{"compound": "Ba2Au3Zn4Al", "space_group": "P-4m2", "system": "neutral Al vacancy, 40-atom cell", "method": "HSE12", "mean density of states in a window of roughly ±0.4 eV centred on E_F [states/eV per atom]": 0.402}
{"compound": "AgMo9Pt2", "space_group": "P2/m, monoclinic", "system": "W replacing Mo (W_Mo) (site 2 of 4), 1 of 18 replaced", "method": "HISS", "mean density of states in a window of roughly ±0.4 eV centred on E_F [states/eV per atom]": 0.549}
{"compound": "Ga9ScY2", "space_group": "P4/mmm, tetragonal", "system": "Lu replacing Y (Lu_Y), 1 of 4 replaced", "method": "PBEsol+SOC", "mean density of states in a window of roughly ±0.4 eV centred on E_F [states/eV per atom]": 0.369}
{"compound": "AlAsIn5N5", "space_group": "P1, triclinic", "system": "Zn replacing In (Zn_In) (site 3 of 5), 1 of 10 replaced", "method": "r2SCAN meta-GGA", "mean density of states in a window of roughly ±0.4 eV centred on E_F [states/eV per atom]": 0.048}
{"compound": "TaNb2N3", "space_group": "P-3m1", "method": "r2SCAN meta-GGA", "mean density of states in a window of roughly ±0.4 eV centred on E_F [states/eV per atom]": 0.183}
{"compound": "CrPd3", "space_group": "Fmmm, orthorhombic", "system": "neutral Pd vacancy (V_Pd) (site 1 of 3), 32 atoms/cell", "method": "HSE06 hybrid DFT", "mean density of states in a window of roughly ±0.4 eV centred on E_F [states/eV per atom]": 0.525, "spin polarization near E_F [%]": -19.09, "cell spin magnetic moment [Bohr magnetons]": 1.994, "maximum site-projected spin moment [Bohr magnetons]": 3.722}
{"compound": "SnSi4CGe4", "space_group": "I-4m2", "system": "P substituting for C, 1 in 5", "method": "r2SCAN meta-GGA", "mean density of states in a window of roughly ±0.4 eV centred on E_F [states/eV per atom]": 0.143}
{"compound": "C3Hf5N3Ti", "space_group": "P3m1, trigonal", "system": "B replacing N (B_N) (site 2 of 3), 1 of 9 replaced", "method": "r2SCAN meta-GGA", "mean density of states in a window of roughly ±0.4 eV centred on E_F [states/eV per atom]": 0.223}